Calculated properties

When trigonal HfAlC (space group P3, #143) is calculated with DFT (PBEsol), the theoretical band gap is 0.00 eV. When tetragonal Ba₂SrTi₂S₆ (space group I4/mmm, #139) is calculated with hybrid DFT (HSE06), the theoretical band gap is 0.78 eV. We ran r2SCAN+U on triclinic Ag₃NiNbO₅ (space group P-1, #2) and found that its theoretical band gap is 1.57 eV. When orthorhombic LaFeO₃ is calculated with hybrid DFT (HSE06), the theoretical band gap is 3.64 eV. When monoclinic ZnFeVO₅ (space group C2/c, #15) is calculated with r2SCAN+U, the theoretical band gap is 2.17 eV. When monoclinic W₂₆S₅₃ (space group Cm, #8) is calculated with hybrid DFT (HSE06), the theoretical band gap is 1.77 eV. When Ca2Al5F19 (space group P21/m) is calculated with hybrid DFT (HSE06), the theoretical band gap is 9.37 eV. We ran DFT (r2SCAN) on YAl3N4 (space group Cm) and found that its theoretical band gap is 2.99 eV.